DFT (r2SCAN) gives Pd2Bi2O7 in Fd-3m a bulk/shear modulus ratio of 2.38, a longitudinal wave velocity of 5.73 km/s, a transverse speed of sound of 2.98 km/s, an average sound velocity of 3.33 km/s, a Debye characteristic temperature of 425 K and a minimum lattice thermal conductivity of 1.2 W/m·K. DFT (r2SCAN) predicts that MoW2TaB4 in Pmm2 (remark: metallic, and in good metals electrons carry most of the heat) has a bulk/shear modulus ratio of 1.60, a longitudinal wave velocity of 6.74 km/s, a transverse speed of sound of 3.94 km/s, an average sound velocity of 4.36 km/s, a Debye characteristic temperature of 593 K and a minimum lattice thermal conductivity of 1.7 W/m·K. DFT (r2SCAN) predicts that RbHB2P2O9 in P2_1/c has a bulk/shear modulus ratio of 1.24, a longitudinal wave velocity of 5.16 km/s, a transverse speed of sound of 3.21 km/s, an average sound velocity of 3.54 km/s, a Debye characteristic temperature of 459 K and a minimum lattice thermal conductivity of 1.2 W/m·K. r²SCAN+rVV10 predicts that CsCdAsS3 in P21/c has a bulk/shear modulus ratio of 1.84, a longitudinal wave velocity of 2.85 km/s, a transverse speed of sound of 1.60 km/s, an average sound velocity of 1.78 km/s, a Debye characteristic temperature of 172 K and a minimum lattice thermal conductivity of 0.35 W/m·K. DFT (r2SCAN) predicts that AlZnMg14 in Amm2 (remark: metallic, and in good metals electrons carry most of the heat) has a bulk/shear modulus ratio of 1.86, a longitudinal wave velocity of 5.90 km/s, a transverse speed of sound of 3.30 km/s, an average sound velocity of 3.67 km/s, a Debye characteristic temperature of 394 K and a minimum lattice thermal conductivity of 0.90 W/m·K. r²SCAN+rVV10 predicts that C26H32N2 in P-1 has a bulk/shear modulus ratio of 2.33, a longitudinal wave velocity of 4.03 km/s, a transverse speed of sound of 2.11 km/s, an average sound velocity of 2.36 km/s, a Debye characteristic temperature of 348 K and a minimum lattice thermal conductivity of 1.1 W/m·K. r²SCAN+rVV10 gives CuTe in P-3m1 (remark: metallic, and in good metals electrons carry most of the heat) a bulk/shear modulus ratio of 2.71, a longitudinal wave velocity of 2.71 km/s, a transverse speed of sound of 1.35 km/s, an average sound velocity of 1.51 km/s, a Debye characteristic temperature of 157 K and a minimum lattice thermal conductivity of 0.37 W/m·K. r²SCAN+U gives CoCu2SiO5 in C2/m a bulk/shear modulus ratio of 2.85, a longitudinal wave velocity of 6.23 km/s, a transverse speed of sound of 3.05 km/s, an average sound velocity of 3.42 km/s, a Debye characteristic temperature of 452 K and a minimum lattice thermal conductivity of 1.4 W/m·K. DFT (r2SCAN) predicts that Ni5Ge in Cmme (remark: metallic, and in good metals electrons carry most of the heat) has a bulk/shear modulus ratio of 2.59, a longitudinal wave velocity of 5.85 km/s, a transverse speed of sound of 2.95 km/s, an average sound velocity of 3.31 km/s, a Debye characteristic temperature of 445 K and a minimum lattice thermal conductivity of 1.3 W/m·K. DFT (r2SCAN) predicts that Co2La8C in C2/m (remark: metallic, and in good metals electrons carry most of the heat) has a bulk/shear modulus ratio of 2.14, a longitudinal wave velocity of 2.35 km/s, a transverse speed of sound of 1.26 km/s, an average sound velocity of 1.41 km/s, a Debye characteristic temperature of 135 K and a minimum lattice thermal conductivity of 0.28 W/m·K. DFT (r2SCAN) gives PtCaGeSi in Cmcm (remark: metallic, and in good metals electrons carry most of the heat) a bulk/shear modulus ratio of 2.70, a longitudinal wave velocity of 4.47 km/s, a transverse speed of sound of 2.23 km/s, an average sound velocity of 2.50 km/s, a Debye characteristic temperature of 277 K and a minimum lattice thermal conductivity of 0.69 W/m·K. r²SCAN+rVV10 predicts that C6H16Cl2P2Sn in P-1 has a bulk/shear modulus ratio of 2.11, a longitudinal wave velocity of 3.29 km/s, a transverse speed of sound of 1.77 km/s, an average sound velocity of 1.98 km/s, a Debye characteristic temperature of 266 K and a minimum lattice thermal conductivity of 0.78 W/m·K. r²SCAN+rVV10 gives C6H7N3 in P2_1/c a bulk/shear modulus ratio of 2.84, a longitudinal wave velocity of 3.77 km/s, a transverse speed of sound of 1.85 km/s, an average sound velocity of 2.07 km/s, a Debye characteristic temperature of 290 K and a minimum lattice thermal conductivity of 0.92 W/m·K. DFT (r2SCAN) predicts that MnFe3 in I4/mmm (remark: metallic, and in good metals electrons carry most of the heat) has a bulk/shear modulus ratio of 2.57, a longitudinal wave velocity of 5.44 km/s, a transverse speed of sound of 2.75 km/s, an average sound velocity of 3.09 km/s, a Debye characteristic temperature of 398 K and a minimum lattice thermal conductivity of 1.1 W/m·K. DFT (r2SCAN) predicts that Ga2Rh2MgLa in P-3m1 (remark: metallic, and in good metals electrons carry most of the heat) has a bulk/shear modulus ratio of 2.26, a longitudinal wave velocity of 4.67 km/s, a transverse speed of sound of 2.46 km/s, an average sound velocity of 2.75 km/s, a Debye characteristic temperature of 307 K and a minimum lattice thermal conductivity of 0.75 W/m·K. DFT (r2SCAN) gives GaRuNiV in I-4m2 (remark: metallic, and in good metals electrons carry most of the heat) a bulk/shear modulus ratio of 2.85, a longitudinal wave velocity of 6.04 km/s, a transverse speed of sound of 2.95 km/s, an average sound velocity of 3.32 km/s, a Debye characteristic temperature of 424 K and a minimum lattice thermal conductivity of 1.2 W/m·K. DFT (r2SCAN) predicts that CoRb3O2 in Pnma has a bulk/shear modulus ratio of 2.92, a longitudinal wave velocity of 3.07 km/s, a transverse speed of sound of 1.49 km/s, an average sound velocity of 1.67 km/s, a Debye characteristic temperature of 172 K and a minimum lattice thermal conductivity of 0.40 W/m·K. DFT (r2SCAN) gives Cs2Rb2IrO4 in C2/m a bulk/shear modulus ratio of 1.90, a longitudinal wave velocity of 2.90 km/s, a transverse speed of sound of 1.61 km/s, an average sound velocity of 1.80 km/s, a Debye characteristic temperature of 188 K and a minimum lattice thermal conductivity of 0.42 W/m·K. r²SCAN+rVV10 predicts that Ti5MnS10 in P-3m1 has a bulk/shear modulus ratio of 1.40, a longitudinal wave velocity of 5.01 km/s, a transverse speed of sound of 3.03 km/s, an average sound velocity of 3.35 km/s, a Debye characteristic temperature of 377 K and a minimum lattice thermal conductivity of 0.88 W/m·K. r²SCAN+rVV10 gives Co3IrTe8 in C2/m (remark: metallic, and in good metals electrons carry most of the heat) a bulk/shear modulus ratio of 2.17, a longitudinal wave velocity of 3.28 km/s, a transverse speed of sound of 1.75 km/s, an average sound velocity of 1.96 km/s, a Debye characteristic temperature of 205 K and a minimum lattice thermal conductivity of 0.47 W/m·K. r²SCAN+rVV10 predicts that C12H26Cl2N2O2 in P-1 has a bulk/shear modulus ratio of 2.15, a longitudinal wave velocity of 4.24 km/s, a transverse speed of sound of 2.27 km/s, an average sound velocity of 2.54 km/s, a Debye characteristic temperature of 376 K and a minimum lattice thermal conductivity of 1.2 W/m·K. r²SCAN+U predicts that Fe2LaCaO6 in Pmn2_1 has a bulk/shear modulus ratio of 2.25, a longitudinal wave velocity of 7.08 km/s, a transverse speed of sound of 3.74 km/s, an average sound velocity of 4.18 km/s, a Debye characteristic temperature of 552 K and a minimum lattice thermal conductivity of 1.6 W/m·K. DFT (r2SCAN) gives IrFe3Hf4 in Pmmm (remark: metallic, and in good metals electrons carry most of the heat) a bulk/shear modulus ratio of 2.21, a longitudinal wave velocity of 4.46 km/s, a transverse speed of sound of 2.37 km/s, an average sound velocity of 2.65 km/s, a Debye characteristic temperature of 312 K and a minimum lattice thermal conductivity of 0.80 W/m·K. DFT (r2SCAN) predicts that zircon-type ScPO4 in I4_1/amd has a bulk/shear modulus ratio of 1.94, a longitudinal wave velocity of 8.85 km/s, a transverse speed of sound of 4.89 km/s, an average sound velocity of 5.45 km/s, a Debye characteristic temperature of 741 K and a minimum lattice thermal conductivity of 2.2 W/m·K. DFT (r2SCAN) gives AlPtPdMn in F-43m (remark: metallic, and in good metals electrons carry most of the heat) a bulk/shear modulus ratio of 5.40, a longitudinal wave velocity of 4.45 km/s, a transverse speed of sound of 1.72 km/s, an average sound velocity of 1.94 km/s, a Debye characteristic temperature of 237 K and a minimum lattice thermal conductivity of 0.73 W/m·K. DFT (r2SCAN) gives TiV2PdN in P4/mmm (remark: metallic, and in good metals electrons carry most of the heat) a bulk/shear modulus ratio of 1.77, a longitudinal wave velocity of 7.06 km/s, a transverse speed of sound of 4.01 km/s, an average sound velocity of 4.45 km/s, a Debye characteristic temperature of 567 K and a minimum lattice thermal conductivity of 1.5 W/m·K. r²SCAN+rVV10 predicts that C12H16AgBF4N4O2 in P-4 has a bulk/shear modulus ratio of 2.69, a longitudinal wave velocity of 3.56 km/s, a transverse speed of sound of 1.78 km/s, an average sound velocity of 1.99 km/s, a Debye characteristic temperature of 274 K and a minimum lattice thermal conductivity of 0.85 W/m·K. DFT (r2SCAN) gives Hf3TaFe4 in P4/mmm (remark: metallic, and in good metals electrons carry most of the heat) a bulk/shear modulus ratio of 2.11, a longitudinal wave velocity of 4.65 km/s, a transverse speed of sound of 2.50 km/s, an average sound velocity of 2.80 km/s, a Debye characteristic temperature of 336 K and a minimum lattice thermal conductivity of 0.88 W/m·K. r²SCAN+rVV10 predicts that C4H8ClCuOS in P21/c has a bulk/shear modulus ratio of 1.74, a longitudinal wave velocity of 3.78 km/s, a transverse speed of sound of 2.16 km/s, an average sound velocity of 2.40 km/s, a Debye characteristic temperature of 332 K and a minimum lattice thermal conductivity of 0.98 W/m·K. r²SCAN+rVV10 gives ScInS3 in Cmc21 a bulk/shear modulus ratio of 2.05, a longitudinal wave velocity of 4.27 km/s, a transverse speed of sound of 2.32 km/s, an average sound velocity of 2.59 km/s, a Debye characteristic temperature of 270 K and a minimum lattice thermal conductivity of 0.61 W/m·K. DFT (r2SCAN) gives NbCa2O3N in Cmc2_1 a bulk/shear modulus ratio of 2.22, a longitudinal wave velocity of 6.75 km/s, a transverse speed of sound of 3.58 km/s, an average sound velocity of 4.00 km/s, a Debye characteristic temperature of 493 K and a minimum lattice thermal conductivity of 1.3 W/m·K. DFT (r2SCAN) predicts that LaPtIn2 in Cmcm (remark: metallic, and in good metals electrons carry most of the heat) has a bulk/shear modulus ratio of 2.77, a longitudinal wave velocity of 3.58 km/s, a transverse speed of sound of 1.77 km/s, an average sound velocity of 1.99 km/s, a Debye characteristic temperature of 206 K and a minimum lattice thermal conductivity of 0.48 W/m·K.